First-principles data

When Ag8Au3 (space group C2/m) is calculated with r²SCAN+rVV10, the bulk modulus B is 127 GPa. We ran r²SCAN+rVV10 on tetragonal BaLi2S2 (space group I4/mmm) and found that its bulk modulus B is 49 GPa.